First-principles data

Experimentally, PdS (P42/m) has a density of 6.6 g/cm³ (298 K).
Task: estimate the GGA-PBEsol result for PdS (palladium(II) sulfide) [P63/mmc].
Answer: theoretical density 7.314 g/cm3, average nearest-neighbor distance 2.506 angstrom, lattice parameter a 3.584 angstrom, cell parameter along the c axis 5.652 angstrom and ⟨d⟩ from the S site to its 6 NNs 2.506 angstrom